DFT results

monoclinic Ti3NbPd (C2/m, #12)
functional: r2SCAN
resistivity times mean free path along worst axis: 23.0 ×10⁻¹⁶ Ω m²

tetragonal VRhZn (P4/nmm, #129)
functional: r2SCAN
resistivity times mean free path along worst axis: 134 ×10⁻¹⁶ Ω m²

hexagonal Hf6SiBi2 (P-62m, #189)
functional: r2SCAN
absorption of a small sphere in water (400 to 700 nm): 16 μm²/μm³
absorption of a small sphere in water (700 to 1350 nm): 3.7 μm²/μm³

Cs2KPbF8 (P2/m)
functional: r2SCAN
electron density of states mass: 16 m_e
effective density of conduction states at 300 K: 1.7e+21 per cm³
distance to the next conduction band of its spin: 1.91 eV
distance to the conduction bottom of the other spin: 1.91 eV
hole mass: 12 m_e
hole density of states mass: 6.4 m_e

Ra2CuBr6 (P21/c)
functional: r²SCAN+U+rVV10
other spins edge below the valence band top: 0.13 eV
other spins edge above the conduction band bottom: 3.45 eV

monoclinic Ba2Ag7Zn2 (C2/m, #12)
functional: r2SCAN
quadrupole coupling size (Zn): 18.1 MHz
highest NQR line (Zn): 5.42 MHz

La6PSe5 (C2/m)
functional: r²SCAN+rVV10
mean Bader charge (La): 1.57 e
mean Bader charge (P): -1.97 e
mean Bader charge (Se): -1.49 e

Cu2SeF (C2/m)
functional: r2SCAN
interband ε2 (3 eV): 1.7
interband ε2 (5 eV): 4.4